Computed values

The initial uptake of bis(cyclopentadienyl)dihydridomolybdenum after the inhibitor aniline (100 Pa; a full layer wherever it stays) on bare TiN(100) surface versus an amorphous Al2O3 surface with 7.2 OH per nm² (precursor at 10 Pa) was studied in transition-state theory on optB88-vdW//r2SCAN+rVV10 (no better than guessing on published processes) (remark: r2SCAN+rVV10 missed its lab check on sticking probabilities; first steps on ideal surfaces, not a film's selectivity; one patch of a glass that a learned potential made; the limits are for a further step that takes 1 s or no time; the slab has a lower form; this approach missed its lab check on selectivity; uptake on TiN(100) is rough), where its lower limit of log10 of the uptake rate on TiN(100) over that on Al2O3 (150 °C) equals -50.3 and its upper limit of log10 of the uptake rate on TiN(100) over that on Al2O3 (150 °C) equals -41.9.